| Crystal | System | Functional | Remark | Result |
|---|---|---|---|---|
| V_Si near the interface of HfO₂-capped SiO₂ on Si₀.₇₅Ge₀.₂₅(001) strained to Si | 4.5 Å into the Si0.75Ge0.25 from interface 4, the lower (001) face of Si0.75Ge0.25 against SiO2, at a site bonded to 1 Ge + 3 Si, Fermi level at the VBM of Si0.75Ge0.25, against Si | HISS | one site in one model; includes a wider rearrangement of the stack; not converged with the cell's size; not checked against measurements | formation energy (q = +2) 4.08 eV; formation energy (q = +1) 3.78 eV; formation energy (q = -1) 4.51 eV; formation energy (q = -2) 5.57 eV |
| oxygen vacancy in amorphous In–Ga–Zn–O (In:Ga:Zn = 2:1:2) | sample #1 (161 atoms), Fermi level at the CBM, relative to ½O₂ | r2SCAN | a learned potential made the glass; not checked against measurements | E_f at the most stable site (q = +2) 1.17 eV |
| pristine (010) facet of β-phase Ga₂O₃ | C atom (in C2H5; bonded to 2 H and C, and to Ga of the surface) of reacted GaEt3 (split into C4H10Ga (on O) and C2H5 (on Ga)), at a coverage of 0.73/nm² | r²SCAN+rVV10 | the surface is metastable, as it has a lower form; other products may be lower | bonded C–H distance 1.09 Å; C-C bond distance 1.53 Å; adsorbate–substrate bond distance d(C–Ga) 1.96 Å; height relative to the topmost heavy atom of the surface before adsorption 1.7 Å |
| Al vacancy near the interface of SiO₂ deposited on the polar faces of Al₀.₂₅Ga₀.₇₅N | interface 1 (SiO₂ against metal-polar (0001) Al₀.₂₅Ga₀.₇₅N), 3.1 Å into Al₀.₂₅Ga₀.₇₅N, bonded to 4 N | HISS | one site in one model; a metastable level in HSE06; the defect moves or rebonds away from this site; not converged with the cell's size; the same calculation in HSE06 missed its lab check | E(+3/+2) − EV, with EV of Al₀.₂₅Ga₀.₇₅N 1.56 eV |
| amorphous In-Zn oxide (In:Zn = 1:1) | O atom (bonded to 3 In and 1 Zn; to 2 In and 1 Zn without the defect; 3.24 Å from the defect) at an O vacancy (charge +2; the missing O was bonded to 2 In and 2 Zn; nearest metals In at 2.1 Å, In at 2.2 Å, Zn at 2.4 Å, Zn at 2.7 Å and Zn at 3.3 Å) | r2SCAN | such values missed their lab check; a learned potential made the glass | ¹⁷O quadrupolar coupling constant C_Q 1.64 MHz; asymmetry parameter η of the electric field gradient tensor 0.89 |
| interstitial H diffusion along the (111) twin boundary in MnP-type NiSi | - | PBEsol | not checked against measurements | segregation energy relative to the same defect in bulk NiSi (negative = favourable) -0.78 eV |
| F_i in a supercell of amorphous HfO₂ between TiN(001) electrode slabs | 9.1 Å from the outermost electrode plane at interface 2, in a-HfO₂, 8.6×10¹³ cm⁻² | r2SCAN | one site in one model; the defect moves or rebonds away from this site; includes a wider rearrangement of the stack; only one void was searched; not checked against measurements | E_f at the electrode's EF (F₂ molecule reference) -4.54 eV |
| InGaZnO₄ (amorphous, 6.9 surface OH per nm²) | Mo atom (in F4HMoO; bonded to 4 F and O, and to 2 O of the surface) of the adsorbed product of the step O-MoF5* + H2O → O-MoF4(OH)* + HF (earlier: MoF6 binds at O-H and loses F as HF), at a coverage of 0.86/nm² | PBEsol ΔSCF on r²SCAN+rVV10 geometries | its lab check passed, but had no case like this; one small patch, and a learned potential made the glass; the surface is metastable, as it has a lower form; its calibration, in a metal, may not carry over; the product may have lower forms; less sure, as electrons probably drifted into a level that the hole pulls down; functionals disagree widely; less sure for a transition metal in a compound | BE(Mo 3d5/2) relative to E_vac of the surface prior to adsorption (single-line experimental calibration) 238.20 eV |